Simulation summary

According to vdW-DF3-opt1, CsRbZn2SbP (P-3m1) (remark: doubtful: it includes the strain energy of another functional's geometry) has a formation energy of -0.39 eV/atom.

According to rSCAN, ZrTiVN$_{3}$ (No. 164) (0% unlike-species pairs, P-3m1 ordering) (remark: doubtful: it includes the strain energy of another functional's geometry) has a formation energy of -1.65 eV/atom.